With BEEF-vdW, we obtain for InBa$_3$O [Pm-3m, #221] an E$_f$ of -1.29 eV/atom.